Computed values

Within hybrid DFT (HSE06), cobalt in an interstitial position (Co_i) in zinc-blende aluminium phosphide is found to have a nearest-neighbor Co-P distance (charge state +2) of 2.36 Å, a nearest-neighbor Co-Al distance (charge state +1) of 2.49 Å and a nearest-neighbor Co-P distance (charge state 0) of 2.34 Å.